First-principles data

compound; space group; case; method; charge gap of the paramagnetic DMFT solution [eV]; DMFT mass renormalization; DMFT Sommerfeld coefficient C_el/T per formula unit [mJ/(mol K²)]; DMFT persistent local moment [Bohr magnetons]; equal-time local moment from DMFT [Bohr magnetons]
MnV3C2; Pc; double counting: fixed, bands: r2scan, kelvin: 600; r2SCAN+DMFT at 600 K with a fixed double counting, paramagnetic; 0.0; 1.47; 14.8; 0.67; 2.11